DFT results

We ran ωB97M-V/SMD//B3LYP-D4 with 12 explicit outer waters on the reaction [Ba(H2O)9]²⁺ + C10H12N2O8⁴⁻ = [Ba(C10H12N2O8)(H2O)2]²⁻ + 7 H2O in water (ligand, in any protonation state: ethylenediaminetetraacetate) (remark: this method missed its lab check; the method's mean absolute error on like measurements is 2.5 log units) and found that its log10 of the association constant at 25 °C is 17.2 and its standard Gibbs energy of reaction (ΔrG°) at 25 °C is -98.3 kJ/mol.

We ran ωB97M-V/SMD//B3LYP-D4 with 12 explicit outer waters on the displacement of one H2O from aqueous [Ce(H2O)8]³⁺ by C2O4²⁻ to form [Ce(C2O4)(H2O)7]⁺ (ligand, in any protonation state: oxalate) (remark: this method missed its lab check; the method's mean absolute error on like measurements is 2.5 log units) and found that its log10 of the association constant at 25 °C is 7.9 and its standard Gibbs energy of reaction (ΔrG°) at 25 °C is -45.2 kJ/mol.

We ran ωB97M-V/SMD//B3LYP-D4 with 12 explicit outer waters on the ligand-exchange equilibrium [Al(H2O)6]³⁺ + C2H4NO2⁻ ⇄ [Al(C2H4NO2)(H2O)4]²⁺ + 2 H2O in aqueous medium (ligand, in any protonation state: glycinate) (remark: this method missed its lab check; the method's mean absolute error on like measurements is 2.5 log units) and found that its log10 of the association constant at 25 °C is 8.1 and its standard Gibbs energy of reaction (ΔrG°) at 25 °C is -46.2 kJ/mol.

When the formation of [Fe(C7H4O3)(H2O)4]⁺ from [Fe(H2O)6]³⁺ and C7H4O3²⁻ in aqueous solution with release of 2 H2O (ligand, in any protonation state: salicylate) is calculated with PBE0-D3(BJ)/SMD//B3LYP-D4 with no outer waters (remark: the same calculation in ωB97M-V/SMD missed its lab check; the method's mean absolute error on like measurements is 10.0 log units), the log10 of the association constant at 25 °C is 40.5.

When the aqueous equilibrium [Ce(H2O)9]⁴⁺ + C2H4O7P2⁴⁻ ⇌ [Ce(C2H5O7P2)(OH)(H2O)4] + 4 H2O (ligand, in any protonation state: 1-hydroxyethane-1,1-diphosphonate) is calculated with r2SCAN-D4/SMD//B3LYP-D4 with 12 explicit outer waters (remark: the same calculation in ωB97M-V/SMD missed its lab check; the method's mean absolute error on like measurements is 2.9 log units), the log10 of the association constant at 25 °C is 32.3.

When the aqueous ligand substitution [Ce(H2O)8]³⁺ + C6H15NO3 → [Ce(C6H15NO3)(H2O)5]³⁺ + 3 H2O (ligand, in any protonation state: triethanolamine) is calculated with r2SCAN-D4/SMD//B3LYP-D4 with 12 explicit outer waters (remark: the same calculation in ωB97M-V/SMD missed its lab check; the method's mean absolute error on like measurements is 2.9 log units; Ce's f orbital was held fixed, which can move it by several kJ/mol), the log10 of the association constant at 25 °C is 5.1.